Calculated properties

According to LDA, beryllium and germanium co-doped AlN, rocksalt phase, at 16.7% and 16.7% of the cation sites, respectively (stress-free, one quasi-random Al32Be8Ge8N48 cell) (remark: the same calculation in r2SCAN+rVV10 missed its lab check) has an energy referenced to the wurtzite polymorph of 395.1 meV per formula unit. At the r²SCAN+rVV10 level, planar-constrained hexagonal h-AlN with 12.5% of the cations replaced by Li and 12.5% by V (stress-free, one quasi-random Al36Li6V6N48 cell) (remark: not checked against measurements; a structure wasn't relaxed in its final electronic state; a structure has almost no gap, so the k-mesh may be too coarse; sensitive to the k-mesh or electronic state) shows an energy referenced to the wurtzite polymorph of 42.0 meV per formula unit. At the LDA level, planar-constrained hexagonal h-GaN with 16.7% of the cations replaced by Li and 16.7% by Nb (stress-free, one quasi-random Ga32Li8Nb8N48 cell) (remark: not checked against measurements; a structure wasn't relaxed in its final electronic state; a structure has almost no gap, so the k-mesh may be too coarse) shows an energy referenced to the wurtzite polymorph of 149.1 meV per formula unit. According to GGA-PBEsol, ZnO in the flat-layer P6_3/mmc-type hexagonal structure (planarity imposed), cation sites 8.33% occupied by Ga and 4.17% vacant for charge neutrality (stress-free, one quasi-random Zn42Ga4O48 cell) (remark: not checked against measurements) has an energy referenced to the wurtzite polymorph of 94.3 meV per formula unit.